Relaxed structures from a DFT study of C on Si's site at the C core of the basal 90° Shockley partial in SiC (P63mc)

They can include metastable forms and reference structures, such as a clean host or a free molecule. Learned potentials proposed many of the starting structures, and made any amorphous part.

The defect in the dipole's cell (C449Si447), relaxed in r2SCAN:
896
Lattice="19.5304 -20.1947 -1.4829 17.7455 20.1947 1.5496 0 0 12.3107" pbc="T T T"
Si 5.388 -2.25 -0.059
C 19.104 -17.97 -0.036
Si 20.902 -17.346 -0.036
C 20.984 -15.452 -0.011
C 15.689 -15.424 -0.016
Si 17.462 -14.802 -0.01
Si 22.777 -14.829 -0.003
C 17.498 -12.908 0.012
C 22.814 -12.923 0.023
Si 15.735 -12.276 0.013
Si 21.041 -12.287 0.021
Si 26.389 -12.319 0.047
C 10.427 -10.414 0.022
C 15.734 -10.396 0.031
C 21.051 -10.392 0.04
Si 13.96 -9.778 0.031
Si 19.271 -9.76 0.04
Si 24.619 -9.75 0.05
C 8.646 -7.952 0.002
C 13.937 -7.899 0.049
Si 10.413 -7.349 0.038
C 31.815 -5.317 0.026
Si 6.956 -4.825 -0.003
Si 28.18 -4.576 0.036
C 33.74 -2.811 -0.01
C 28.17 -2.602 0
Si 31.971 -2.15 -0.025
C 26.399 -10.399 0.052
C 19.248 -7.863 0.06
C 24.615 -7.832 0.065
C 29.974 -7.826 0.051
Si 15.692 -7.258 0.059
Si 21.02 -7.231 0.066
Si 26.399 -7.178 0.066
C 10.4 -5.496 0.064
C 15.638 -5.374 0.084
C 20.965 -5.339 0.088
C 26.383 -5.257 0.08
Si 12.127 -4.82 0.086
Si 17.386 -4.727 0.09
Si 22.735 -4.693 0.095
C 7.121 -2.926 0.092
C 12.046 -2.937 0.146
C 17.268 -2.835 0.115
C 22.617 -2.799 0.125
Si 15.471 -2.218 0.125
Si 20.788 -2.187 0.12
Si 26.223 -2.075 0.132
C 20.572 -0.304 0.139
Si 18.765 0.323 0.13
Si 10.275 -2.417 0.159
C 15.247 -0.333 0.153
Si 13.419 0.278 0.199
Si 24.045 0.369 0.196
C 25.84 -0.22 0.301
C 9.845 -0.61 0.48
C 8.245 -0.757 1.132
C 29.622 -0.195 1.301
C 4.438 -2.872 1.445
C 7.926 -2.411 1.424
Si 2.719 -2.21 1.448
C 2.932 -0.316 1.411
Si 4.758 0.295 1.365
Si 31.413 0.386 1.423
C 4.937 2.183 1.431
Si 6.78 2.75 1.447
Si 18.246 -17.333 1.505
C 23.657 -15.473 1.532
C 18.328 -15.442 1.526
Si 14.832 -14.776 1.526
Si 20.111 -14.813 1.532
C 14.855 -12.893 1.548
Si 13.09 -12.27 1.549
Si 7.765 -7.36 1.535
C 7.777 -5.518 1.516
C 31.001 -2.759 1.528
Si 34.675 -2.185 1.523
Si 29.21 -2.051 1.499
C 34.883 -0.291 1.486
Si 36.687 0.333 1.498
C 31.587 2.275 1.496
Si 33.361 2.882 1.509
Si 28.165 3.021 1.524
C 6.822 4.664 1.497
C 28.178 4.869 1.539
Si 29.947 5.451 1.537
Si 10.43 10.437 1.544
C 15.803 12.31 1.529
C 21.105 12.289 1.532
Si 17.588 12.933 1.526
Si 22.878 12.897 1.535
Si 12.243 12.974 1.528
C 17.65 14.825 1.504
C 22.924 14.778 1.513
Si 14.103 15.485 1.501
Si 19.441 15.454 1.499
C 19.563 17.35 1.468
Si 17.818 17.996 1.467
C 25.489 -12.95 1.578
C 20.151 -12.914 1.555
Si 18.382 -12.283 1.555
Si 23.713 -12.298 1.568
C 13.085 -10.404 1.566
C 18.387 -10.394 1.574
C 23.725 -10.391 1.584
Si 11.31 -9.803 1.563
Si 16.611 -9.764 1.575
Si 21.941 -9.756 1.583
Si 27.291 -9.749 1.595
C 11.298 -7.941 1.573
C 16.585 -7.875 1.594
C 21.926 -7.851 1.602
C 27.296 -7.82 1.601
Si 13.05 -7.296 1.589
Si 18.349 -7.242 1.602
Si 23.706 -7.21 1.607
Si 29.08 -7.171 1.589
C 13.013 -5.424 1.616
C 18.29 -5.355 1.625
C 23.663 -5.311 1.628
C 29.093 -5.236 1.576
Si 9.501 -4.89 1.59
Si 14.744 -4.751 1.627
Si 20.049 -4.714 1.631
Si 30.926 -4.66 1.562
Si 25.444 -4.646 1.631
C 9.357 -3.03 1.631
C 10.512 2.079 1.65
C 21.247 2.23 1.646
C 26.43 2.39 1.638
Si 12.303 2.766 1.649
Si 17.699 2.837 1.641
Si 22.985 2.877 1.645
C 12.236 4.669 1.606
C 17.614 4.726 1.612
C 22.92 4.761 1.61
Si 8.626 5.28 1.563
Si 14.019 5.33 1.604
Si 19.378 5.366 1.607
Si 24.662 5.432 1.595
C 8.636 7.214 1.556
C 13.991 7.239 1.579
C 19.339 7.259 1.583
C 24.642 7.302 1.576
C 29.953 7.321 1.557
Si 12.203 7.862 1.57
Si 17.558 7.88 1.578
Si 22.868 7.895 1.578
Si 28.179 7.923 1.561
C 12.207 9.777 1.551
C 17.552 9.772 1.556
C 22.856 9.767 1.561
Si 15.777 10.408 1.55
Si 21.091 10.401 1.555
Si 26.396 10.381 1.562
C 14.636 -2.858 1.66
C 19.928 -2.821 1.656
C 25.349 -2.746 1.668
Si 12.85 -2.257 1.676
Si 18.118 -2.201 1.655
Si 23.483 -2.157 1.669
C 17.915 -0.316 1.67
C 23.216 -0.279 1.721
Si 16.101 0.309 1.682
Si 21.415 0.338 1.682
C 15.936 2.202 1.651
C 12.562 -0.376 1.761
Si 10.684 0.179 1.893
Si 26.622 0.544 1.883
Si 7.473 0.152 2.747
C 7.109 -2.908 2.815
Si 28.833 0.548 2.805
Si 5.377 -2.244 2.931
C 5.61 -0.357 2.877
C 19.105 -17.97 3.042
Si 20.903 -17.346 3.043
Si 6.954 -4.814 3.005
C 32.24 -0.263 2.975
Si 2.076 0.321 2.958
Si 34.039 0.349 3.02
C 7.688 2.074 2.963
C 2.242 2.212 2.982
C 34.206 2.239 3.046
C 29.008 2.395 3.041
Si 4.056 2.825 2.978
Si 30.767 2.943 3.043
Si 5.931 5.326 3.036
C 14.98 14.841 3.044
C 20.295 14.81 3.042
Si 22.074 15.43 3.038
Si 16.783 15.466 3.039
C 16.902 17.364 3.012
C 20.984 -15.452 3.067
C 15.689 -15.424 3.062
Si 17.463 -14.802 3.068
Si 22.777 -14.829 3.075
C 17.498 -12.908 3.09
C 22.815 -12.923 3.101
Si 15.735 -12.275 3.09
Si 21.041 -12.287 3.099
Si 26.389 -12.318 3.124
C 10.427 -10.414 3.098
C 15.734 -10.396 3.109
C 21.051 -10.392 3.118
C 26.399 -10.399 3.13
Si 13.96 -9.777 3.108
Si 19.271 -9.76 3.118
Si 24.619 -9.75 3.127
C 8.646 -7.95 3.08
C 13.937 -7.898 3.126
C 19.248 -7.863 3.137
C 24.615 -7.832 3.143
C 29.974 -7.826 3.129
Si 10.412 -7.343 3.104
Si 15.692 -7.258 3.136
Si 21.02 -7.231 3.144
Si 26.399 -7.179 3.144
C 10.397 -5.486 3.12
C 31.815 -5.317 3.104
Si 28.18 -4.576 3.113
C 33.741 -2.811 3.068
C 28.17 -2.602 3.078
Si 31.971 -2.15 3.053
Si 9.542 2.681 3.14
C 9.527 4.618 3.12
C 14.934 4.71 3.15
C 25.544 4.832 3.135
C 30.811 4.817 3.071
Si 11.319 5.293 3.134
Si 16.708 5.354 3.145
Si 22.029 5.382 3.145
Si 27.299 5.467 3.089
C 11.31 7.217 3.111
C 16.671 7.252 3.121
C 21.995 7.269 3.121
C 27.294 7.327 3.098
Si 9.53 7.862 3.095
Si 14.884 7.873 3.115
Si 20.22 7.886 3.118
Si 25.519 7.914 3.111
C 9.537 9.787 3.083
C 14.883 9.772 3.093
C 20.209 9.771 3.097
C 25.51 9.775 3.104
Si 13.105 10.416 3.087
Si 18.44 10.405 3.091
Si 23.736 10.386 3.097
C 13.128 12.328 3.069
C 18.461 12.301 3.069
C 23.739 12.258 3.077
Si 14.922 12.945 3.064
Si 20.238 12.922 3.066
C 15.638 -5.374 3.161
C 20.965 -5.339 3.165
C 26.383 -5.257 3.158
Si 12.125 -4.813 3.151
Si 17.386 -4.727 3.167
Si 22.735 -4.693 3.173
C 12.036 -2.93 3.185
C 17.267 -2.834 3.192
C 22.617 -2.799 3.203
Si 10.262 -2.396 3.202
Si 15.47 -2.218 3.199
Si 20.788 -2.187 3.197
Si 26.223 -2.075 3.21
C 15.246 -0.333 3.228
C 20.572 -0.304 3.217
Si 18.765 0.323 3.207
C 13.243 2.171 3.2
C 18.603 2.215 3.184
C 23.865 2.26 3.191
Si 15.017 2.818 3.184
Si 20.355 2.851 3.18
Si 25.569 2.97 3.175
C 20.274 4.738 3.151
Si 13.417 0.279 3.273
Si 24.045 0.369 3.273
C 25.84 -0.22 3.378
C 9.878 -0.561 3.533
C 8.302 -0.551 4.194
C 29.622 -0.195 4.379
Si 4.759 0.291 4.443
C 4.479 -2.873 4.501
Si 7.897 -2.382 4.471
Si 2.739 -2.215 4.515
C 2.936 -0.319 4.488
Si 31.413 0.386 4.501
C 4.939 2.181 4.508
Si 6.781 2.754 4.514
C 19.563 17.351 4.544
Si 17.818 17.996 4.546
C 18.01 19.892 4.519
Si 18.246 -17.334 4.583
C 23.658 -15.474 4.61
C 18.329 -15.442 4.604
Si 14.832 -14.776 4.604
Si 20.111 -14.813 4.61
C 14.855 -12.893 4.626
C 20.151 -12.914 4.633
Si 13.089 -12.269 4.627
Si 18.382 -12.283 4.633
Si 23.713 -12.298 4.646
C 13.084 -10.402 4.643
Si 11.309 -9.8 4.638
C 11.295 -7.936 4.645
Si 7.763 -7.336 4.605
C 7.775 -5.473 4.58
Si 30.926 -4.66 4.64
C 31.002 -2.759 4.606
Si 34.676 -2.185 4.601
Si 29.21 -2.051 4.577
C 34.884 -0.291 4.564
Si 36.687 0.333 4.576
C 31.587 2.275 4.574
Si 33.361 2.882 4.587
Si 28.165 3.021 4.602
C 6.822 4.667 4.572
C 28.178 4.869 4.617
Si 8.627 5.282 4.64
Si 29.947 5.452 4.615
C 8.636 7.216 4.634
C 29.953 7.321 4.635
Si 12.204 7.863 4.648
Si 28.179 7.923 4.638
C 12.207 9.777 4.628
C 17.552 9.772 4.634
C 22.857 9.768 4.639
Si 10.43 10.437 4.622
Si 15.777 10.408 4.628
Si 21.091 10.402 4.632
Si 26.396 10.382 4.642
C 15.803 12.31 4.607
C 21.106 12.291 4.609
Si 17.588 12.933 4.603
Si 22.879 12.899 4.608
Si 12.243 12.974 4.605
C 17.65 14.826 4.581
C 22.925 14.782 4.58
Si 14.103 15.485 4.579
Si 19.441 15.454 4.576
C 25.489 -12.95 4.656
C 18.387 -10.394 4.652
C 23.725 -10.391 4.662
Si 16.611 -9.764 4.652
Si 21.942 -9.756 4.661
Si 27.291 -9.749 4.673
C 16.584 -7.874 4.672
C 21.926 -7.851 4.679
C 27.296 -7.82 4.679
Si 13.048 -7.293 4.664
Si 18.349 -7.242 4.679
Si 23.705 -7.21 4.685
Si 29.08 -7.171 4.667
C 13.008 -5.418 4.688
C 18.29 -5.355 4.702
C 23.663 -5.311 4.705
C 29.094 -5.236 4.654
Si 9.539 -4.906 4.671
Si 14.742 -4.75 4.701
Si 20.049 -4.714 4.709
Si 25.444 -4.646 4.709
C 9.555 -3.079 4.737
C 14.63 -2.858 4.73
C 19.927 -2.821 4.733
C 25.349 -2.746 4.746
Si 12.839 -2.26 4.745
Si 18.118 -2.201 4.732
Si 23.483 -2.157 4.747
C 17.914 -0.316 4.747
C 10.508 2.084 4.729
C 15.935 2.202 4.728
C 21.247 2.229 4.724
C 26.429 2.39 4.716
Si 12.301 2.769 4.726
Si 17.699 2.837 4.718
Si 22.985 2.877 4.723
C 12.236 4.671 4.683
C 17.613 4.726 4.689
C 22.92 4.761 4.688
Si 14.02 5.331 4.682
Si 19.378 5.366 4.685
Si 24.662 5.432 4.673
C 13.991 7.239 4.657
C 19.339 7.259 4.66
C 24.642 7.302 4.654
Si 17.558 7.88 4.656
Si 22.868 7.896 4.656
C 12.566 -0.377 4.838
C 23.216 -0.279 4.799
Si 16.1 0.309 4.759
Si 21.415 0.338 4.76
Si 10.698 0.187 4.971
Si 26.622 0.544 4.96
Si 7.491 0.205 5.83
Si 28.833 0.548 5.882
C 7.016 -2.976 6.044
Si 5.342 -2.25 6.045
C 5.621 -0.358 5.954
Si 2.078 0.319 6.036
C 19.106 -17.971 6.119
Si 20.904 -17.348 6.12
C 20.985 -15.453 6.145
C 15.689 -15.424 6.139
Si 17.462 -14.802 6.145
Si 6.935 -4.847 6.111
C 33.742 -2.811 6.147
Si 31.972 -2.15 6.131
C 32.24 -0.263 6.053
Si 34.039 0.348 6.098
C 7.686 2.102 6.05
C 2.244 2.211 6.059
C 34.207 2.239 6.124
C 29.008 2.395 6.119
Si 4.058 2.824 6.055
Si 30.767 2.944 6.121
C 30.811 4.817 6.148
Si 5.932 5.326 6.113
C 13.128 12.329 6.147
C 18.462 12.302 6.146
Si 14.922 12.945 6.142
Si 20.239 12.922 6.143
C 14.98 14.841 6.121
C 20.299 14.812 6.118
Si 22.084 15.427 6.11
Si 16.784 15.466 6.116
C 16.903 17.363 6.091
Si 22.778 -14.83 6.153
C 17.498 -12.908 6.167
C 22.815 -12.924 6.179
Si 15.735 -12.275 6.168
Si 21.042 -12.288 6.176
Si 26.389 -12.32 6.203
C 10.426 -10.41 6.175
C 15.733 -10.395 6.187
C 21.051 -10.392 6.195
C 26.399 -10.4 6.208
Si 13.959 -9.776 6.186
Si 19.271 -9.76 6.195
Si 24.619 -9.75 6.205
C 8.643 -7.942 6.154
C 13.935 -7.897 6.202
C 19.247 -7.863 6.215
C 24.615 -7.832 6.22
C 29.974 -7.826 6.207
Si 10.415 -7.351 6.187
Si 15.691 -7.257 6.213
Si 21.02 -7.231 6.221
Si 26.399 -7.179 6.222
C 10.407 -5.503 6.209
C 15.636 -5.373 6.237
C 20.964 -5.339 6.243
C 26.383 -5.257 6.236
C 31.816 -5.317 6.181
Si 12.132 -4.816 6.235
Si 17.385 -4.727 6.244
Si 28.18 -4.576 6.191
C 28.17 -2.602 6.156
Si 9.543 2.691 6.22
C 9.528 4.624 6.198
C 14.934 4.709 6.227
C 20.274 4.738 6.229
C 25.544 4.833 6.213
Si 11.32 5.295 6.212
Si 16.708 5.353 6.223
Si 22.029 5.382 6.223
Si 27.299 5.468 6.167
C 11.311 7.219 6.189
C 16.671 7.252 6.198
C 21.995 7.268 6.199
C 27.294 7.328 6.176
Si 9.53 7.863 6.173
Si 14.884 7.873 6.192
Si 20.22 7.885 6.195
Si 25.518 7.915 6.189
C 9.537 9.787 6.161
C 14.883 9.772 6.171
C 20.209 9.77 6.174
C 25.51 9.775 6.181
Si 13.105 10.416 6.164
Si 18.44 10.405 6.169
Si 23.738 10.39 6.173
C 23.74 12.265 6.153
Si 22.734 -4.693 6.251
C 12.075 -2.932 6.283
C 17.266 -2.835 6.267
C 22.616 -2.799 6.281
Si 10.313 -2.403 6.304
Si 15.467 -2.219 6.275
Si 20.787 -2.187 6.275
Si 26.223 -2.075 6.288
C 15.247 -0.334 6.306
C 20.571 -0.304 6.295
Si 18.764 0.322 6.285
C 13.242 2.169 6.278
C 18.602 2.215 6.261
C 23.865 2.26 6.268
Si 15.016 2.817 6.262
Si 20.355 2.851 6.258
Si 25.569 2.971 6.252
Si 13.42 0.277 6.352
Si 24.045 0.369 6.351
C 25.84 -0.22 6.456
C 9.892 -0.572 6.61
C 8.306 -0.559 7.262
C 29.622 -0.195 7.456
Si 4.763 0.291 7.522
C 4.451 -2.875 7.603
Si 7.891 -2.391 7.594
Si 2.727 -2.214 7.605
C 2.937 -0.319 7.567
C 34.885 -0.292 7.642
Si 31.413 0.386 7.578
C 4.941 2.182 7.587
Si 6.78 2.763 7.599
C 19.575 17.35 7.617
Si 17.825 17.995 7.621
C 18.013 19.891 7.597
Si 18.246 -17.334 7.66
C 23.659 -15.476 7.689
C 18.329 -15.442 7.681
Si 14.832 -14.776 7.682
Si 20.111 -14.813 7.687
C 25.49 -12.953 7.736
C 14.855 -12.893 7.703
C 20.15 -12.914 7.71
Si 13.09 -12.27 7.704
Si 18.382 -12.283 7.71
Si 23.714 -12.299 7.724
C 13.085 -10.403 7.721
C 18.386 -10.394 7.73
C 23.725 -10.392 7.739
Si 11.31 -9.803 7.718
Si 16.611 -9.764 7.73
Si 21.942 -9.756 7.739
C 11.297 -7.942 7.727
C 16.583 -7.873 7.749
Si 7.764 -7.344 7.69
Si 13.049 -7.296 7.744
Si 29.08 -7.171 7.745
C 7.776 -5.487 7.672
C 29.094 -5.236 7.731
Si 30.926 -4.66 7.717
C 31.002 -2.759 7.683
Si 34.68 -2.186 7.678
Si 29.21 -2.051 7.654
Si 36.689 0.331 7.654
C 31.587 2.275 7.651
Si 33.361 2.882 7.665
Si 28.165 3.021 7.679
C 6.822 4.671 7.653
C 28.178 4.87 7.695
Si 8.628 5.283 7.719
Si 29.947 5.452 7.692
C 8.637 7.216 7.712
C 13.992 7.239 7.734
C 19.339 7.259 7.738
C 24.642 7.303 7.732
C 29.952 7.322 7.712
Si 12.204 7.863 7.726
Si 17.558 7.88 7.734
Si 22.868 7.896 7.733
Si 28.178 7.925 7.715
C 12.207 9.777 7.706
C 17.551 9.772 7.711
C 22.857 9.769 7.716
Si 10.43 10.437 7.699
Si 15.777 10.408 7.706
Si 21.089 10.399 7.71
Si 26.394 10.387 7.717
C 15.803 12.31 7.684
C 21.101 12.285 7.687
Si 17.588 12.933 7.681
Si 22.872 12.89 7.687
Si 12.244 12.974 7.683
C 17.652 14.826 7.658
C 22.911 14.766 7.662
Si 14.104 15.485 7.657
Si 19.445 15.453 7.652
Si 27.291 -9.749 7.75
C 21.926 -7.852 7.757
C 27.296 -7.82 7.757
Si 18.348 -7.242 7.757
Si 23.706 -7.211 7.762
C 13.013 -5.422 7.77
C 18.288 -5.354 7.78
C 23.663 -5.311 7.783
Si 9.539 -4.916 7.751
Si 14.746 -4.751 7.782
Si 20.048 -4.714 7.786
Si 25.444 -4.646 7.786
C 9.555 -3.087 7.814
C 14.643 -2.859 7.815
C 19.926 -2.821 7.811
C 25.349 -2.746 7.824
Si 12.861 -2.26 7.833
Si 18.115 -2.202 7.81
Si 23.483 -2.157 7.824
C 17.913 -0.317 7.825
Si 16.098 0.307 7.838
Si 21.415 0.338 7.838
C 10.509 2.083 7.808
C 15.934 2.201 7.806
C 21.247 2.23 7.802
C 26.43 2.39 7.793
Si 12.302 2.767 7.805
Si 17.698 2.837 7.796
Si 22.985 2.877 7.801
C 12.236 4.671 7.761
C 17.613 4.726 7.767
C 22.92 4.761 7.765
Si 14.02 5.331 7.76
Si 19.378 5.365 7.763
Si 24.662 5.432 7.751
C 12.571 -0.378 7.919
C 23.216 -0.279 7.876
Si 10.702 0.185 8.049
Si 26.622 0.544 8.038
Si 7.494 0.201 8.911
C 5.623 -0.361 9.034
Si 28.833 0.548 8.96
Si 5.345 -2.253 9.137
C 32.24 -0.263 9.13
Si 2.079 0.318 9.115
C 7.687 2.097 9.13
C 2.244 2.21 9.138
Si 4.06 2.822 9.135
C 19.105 -17.97 9.196
Si 20.903 -17.347 9.197
C 20.984 -15.452 9.222
C 15.689 -15.424 9.217
Si 17.462 -14.802 9.223
Si 22.777 -14.829 9.231
C 17.498 -12.908 9.245
Si 15.735 -12.275 9.246
C 8.643 -7.944 9.237
Si 6.935 -4.85 9.203
C 7.019 -2.978 9.173
C 33.742 -2.811 9.223
C 28.17 -2.602 9.233
Si 31.972 -2.15 9.208
Si 34.039 0.349 9.175
C 34.207 2.239 9.201
C 29.008 2.395 9.196
Si 30.767 2.944 9.198
C 30.811 4.818 9.226
Si 5.934 5.321 9.196
Si 27.299 5.468 9.245
C 9.537 9.786 9.239
C 14.883 9.772 9.248
Si 13.106 10.416 9.242
Si 18.439 10.405 9.247
C 13.129 12.329 9.224
C 18.46 12.3 9.224
C 23.738 12.262 9.232
Si 14.923 12.945 9.22
Si 20.237 12.92 9.222
C 14.982 14.842 9.199
C 20.295 14.808 9.198
Si 22.076 15.423 9.194
Si 16.787 15.466 9.194
C 16.91 17.363 9.168
C 22.814 -12.924 9.257
Si 21.041 -12.288 9.254
Si 26.389 -12.319 9.281
C 10.426 -10.411 9.255
C 15.733 -10.395 9.264
C 21.051 -10.392 9.273
C 26.399 -10.4 9.286
Si 13.96 -9.777 9.264
Si 19.271 -9.76 9.273
Si 24.619 -9.75 9.283
C 13.936 -7.898 9.282
C 19.247 -7.863 9.292
C 24.615 -7.832 9.298
C 29.974 -7.826 9.284
Si 10.416 -7.354 9.267
Si 15.691 -7.257 9.292
Si 21.02 -7.231 9.299
Si 26.399 -7.179 9.299
C 10.408 -5.507 9.289
C 15.637 -5.374 9.318
C 20.964 -5.339 9.321
C 26.383 -5.257 9.314
C 31.816 -5.317 9.259
Si 12.133 -4.818 9.314
Si 17.385 -4.727 9.324
Si 22.734 -4.693 9.328
Si 28.18 -4.576 9.269
C 17.266 -2.835 9.35
C 18.603 2.215 9.339
C 23.865 2.26 9.346
Si 9.543 2.686 9.3
Si 15.016 2.816 9.34
Si 20.355 2.851 9.335
Si 25.569 2.971 9.33
C 9.528 4.621 9.277
C 14.934 4.709 9.305
C 20.274 4.738 9.306
C 25.544 4.833 9.29
Si 11.32 5.294 9.29
Si 16.708 5.353 9.301
Si 22.029 5.383 9.3
C 11.31 7.218 9.267
C 16.671 7.252 9.276
C 21.995 7.269 9.276
C 27.294 7.329 9.253
Si 9.53 7.862 9.252
Si 14.884 7.872 9.27
Si 20.219 7.884 9.273
Si 25.519 7.916 9.266
C 20.208 9.769 9.252
C 25.51 9.778 9.259
Si 23.737 10.389 9.252
C 12.078 -2.934 9.362
C 22.616 -2.799 9.358
Si 10.315 -2.409 9.381
Si 15.468 -2.22 9.36
Si 20.787 -2.187 9.352
Si 26.223 -2.075 9.365
C 15.246 -0.335 9.388
C 20.571 -0.304 9.372
Si 13.417 0.275 9.435
Si 18.765 0.322 9.363
Si 24.045 0.369 9.429
C 13.241 2.168 9.357
C 25.84 -0.22 9.534
C 9.893 -0.579 9.685
C 8.311 -0.565 10.34
C 29.622 -0.195 10.534
C 2.939 -0.321 10.646
Si 4.764 0.287 10.603
Si 18.246 -17.333 10.738
C 4.484 -2.876 10.706
Si 7.904 -2.39 10.717
Si 2.742 -2.216 10.695
Si 29.21 -2.051 10.732
C 34.884 -0.291 10.719
Si 36.687 0.333 10.731
Si 31.413 0.386 10.656
C 4.941 2.177 10.668
C 31.587 2.275 10.729
Si 6.785 2.74 10.687
Si 33.361 2.882 10.742
C 6.825 4.657 10.737
C 17.652 14.826 10.738
C 22.911 14.765 10.743
Si 14.104 15.485 10.734
Si 19.445 15.453 10.734
C 19.577 17.349 10.708
Si 17.826 17.995 10.705
C 18.013 19.89 10.676
C 23.657 -15.474 10.765
C 18.328 -15.441 10.759
Si 14.832 -14.776 10.759
Si 20.11 -14.813 10.764
C 25.489 -12.952 10.812
C 14.855 -12.893 10.781
C 20.15 -12.914 10.788
Si 13.09 -12.27 10.782
Si 18.382 -12.283 10.788
Si 23.713 -12.298 10.801
C 13.085 -10.403 10.799
C 18.387 -10.394 10.807
C 23.725 -10.392 10.817
Si 11.31 -9.803 10.797
Si 16.611 -9.764 10.808
Si 21.941 -9.756 10.816
Si 27.291 -9.749 10.828
C 11.296 -7.94 10.809
C 16.584 -7.874 10.827
C 21.926 -7.851 10.835
C 27.296 -7.82 10.835
Si 7.763 -7.34 10.773
Si 13.049 -7.296 10.824
Si 18.348 -7.242 10.835
Si 23.705 -7.21 10.84
Si 29.08 -7.171 10.822
C 7.774 -5.479 10.762
C 29.094 -5.236 10.809
Si 9.54 -4.916 10.828
Si 30.926 -4.66 10.795
C 31.002 -2.759 10.76
Si 34.676 -2.185 10.755
Si 28.165 3.021 10.757
C 12.235 4.668 10.839
C 17.613 4.726 10.845
C 22.92 4.761 10.843
C 28.178 4.87 10.772
Si 8.628 5.279 10.798
Si 14.019 5.329 10.838
Si 19.378 5.366 10.84
Si 24.663 5.432 10.828
Si 29.947 5.452 10.77
C 8.636 7.214 10.79
C 13.991 7.238 10.812
C 19.339 7.259 10.816
C 24.642 7.303 10.809
C 29.952 7.322 10.79
Si 12.203 7.863 10.804
Si 17.558 7.88 10.811
Si 22.868 7.896 10.811
Si 28.178 7.925 10.794
C 12.207 9.777 10.784
C 17.552 9.772 10.79
C 22.857 9.769 10.794
Si 10.43 10.437 10.777
Si 15.777 10.408 10.784
Si 21.089 10.398 10.788
Si 26.394 10.386 10.797
C 15.803 12.31 10.762
C 21.101 12.285 10.765
Si 17.588 12.933 10.759
Si 22.872 12.889 10.766
Si 12.244 12.974 10.761
C 13.01 -5.422 10.852
C 18.29 -5.355 10.858
C 23.663 -5.311 10.86
Si 14.744 -4.752 10.862
Si 20.049 -4.714 10.864
Si 25.444 -4.646 10.864
C 9.564 -3.091 10.888
C 14.633 -2.859 10.899
C 19.928 -2.821 10.889
C 25.349 -2.746 10.901
Si 12.844 -2.264 10.921
Si 18.118 -2.201 10.889
Si 23.483 -2.157 10.902
C 17.914 -0.316 10.903
Si 16.1 0.308 10.916
Si 21.415 0.338 10.915
C 10.506 2.073 10.89
C 15.936 2.201 10.884
C 21.247 2.23 10.879
C 26.43 2.39 10.871
Si 12.3 2.763 10.884
Si 17.699 2.837 10.874
Si 22.985 2.877 10.878
C 12.562 -0.382 11.004
C 23.216 -0.279 10.954
Si 10.683 0.17 11.134
Si 26.622 0.544 11.115
Si 7.499 0.143 12.01
Si 28.833 0.548 12.037
C 5.621 -0.362 12.114
C 32.24 -0.263 12.208
Si 2.076 0.321 12.191
C 7.697 2.056 12.229
C 2.242 2.212 12.214
Si 4.057 2.824 12.211
C 16.903 17.363 12.245
Si 34.038 0.349 12.253
C 34.206 2.239 12.279
C 29.008 2.395 12.274
Si 30.767 2.944 12.276
C 30.811 4.817 12.303
Si 5.932 5.323 12.272
Si 27.299 5.467 12.322
C 11.31 7.217 12.344
C 27.294 7.328 12.331
Si 9.53 7.862 12.329
Si 14.884 7.872 12.348
Si 25.519 7.914 12.344
C 9.537 9.786 12.317
C 14.883 9.772 12.326
C 20.209 9.769 12.331
C 25.51 9.775 12.336
Si 13.105 10.416 12.32
Si 18.44 10.405 12.325
Si 23.737 10.389 12.331
C 13.129 12.328 12.302
C 18.461 12.301 12.302
C 23.739 12.263 12.311
Si 14.922 12.945 12.298
Si 20.239 12.921 12.3
C 14.98 14.841 12.277
C 20.299 14.811 12.278
Si 22.085 15.425 12.278
Si 16.784 15.466 12.272
C 13.244 2.169 12.433
C 18.603 2.215 12.417
C 23.865 2.26 12.424
Si 9.545 2.68 12.381
Si 15.017 2.817 12.417
Si 20.355 2.851 12.413
Si 25.569 2.971 12.408
C 9.527 4.617 12.355
C 14.934 4.709 12.383
C 20.274 4.738 12.384
C 25.544 4.833 12.368
Si 11.319 5.292 12.368
Si 16.708 5.353 12.378
Si 22.029 5.382 12.378
C 16.671 7.252 12.354
C 21.995 7.268 12.354
Si 20.22 7.885 12.351
C 18.011 19.892 13.752
